Simulation summary

At the r²SCAN level, Cd2Cu (I4/mmm) shows a crystal density of 9.142 g/cm³, an average nearest-neighbor distance of 2.738 Å, a cell parameter a of 3.063 Å, a length of lattice vector c of 11.17 Å and a mean bond length between the Cd site and its 12 nearest neighbours of 2.971 Å.
At the optB88-vdW level, VIr3 (Pm-3m) (+3% uniaxial strain along [001], other dimensions held) shows a wavenumber of the lowest-lying optical phonon at the Brillouin zone centre (negative if imaginary) of 74.04 1/cm.
According to HSE06, Ca5B3O9F (Cm) (at 6 GPa) has a theoretical min. direct gap of 6.383 eV.
According to r²SCAN, BaMgTl2Cl6 (R-3) has a wavenumber of the lowest-lying optical phonon at the Brillouin zone centre (negative if imaginary) of 38.28 1/cm, a mean high-frequency relative permittivity of 3.118, a long-wavelength index of refraction (isotropic average) of 1.766 and a ne − no of -0.042.
At the r²SCAN level, SnFe3Ge2 (P6/mmm) (-1% uniaxial strain parallel to [11-20]) (remark: without LO-TO splitting) shows a highest-frequency Γ mode without LO–TO splitting of 309 1/cm.
At the rMS-RPBEl level, Ir2PtNi (I-4m2) (-0.75% isotropic strain within the (001) plane) shows an average volume per atom of 13 A^3/atom.
According to PBEsol, MgSeO (P213) has an average volume per atom of 15 A^3/atom.
According to PBEsol, CdZn3S3Te (P3m1) has a theoretical bandgap energy of 0.2 eV.